First-principles data

Formula & Method & Remark & Surface stress increment [N/m] \\
\hline
mixed Cl/CN-terminated Si(111) (Cl:CN = 2:1) & PBEsol & counted from the hydrogen-terminated face & -0.141 \\
F/Ge(111) at −2% strain & LDA & counted from the hydrogen-terminated face & -0.995 \\
Si(111) terminated with 2/3 I and 1/3 H under +1% strain & PBEsol & counted from the hydrogen-terminated face & -0.417 \\
CH3 on Si(111) at +1.2% strain & LDA & counted from the hydrogen-terminated face & 0.220 \\
⅔ H + ⅓ OH on diamond (111) at −2% strain & PBEsol & counted from the hydrogen-terminated face & -0.387 \\
⅓ H + ⅓ I + ⅓ SH on Si(111) at −2.5% strain & PBEsol & counted from the hydrogen-terminated face & -0.154 \\